Simulation summary

Cd on the Hf site in HfZrO4 (space group P-1, no. 2) (ordered alloy) was studied in r²SCAN, where its number of unpaired electrons in the 0 charge state equals 0.0, its number of unpaired electrons in the -1 charge state equals 1 and its number of unpaired electrons in the -2 charge state equals 0.0.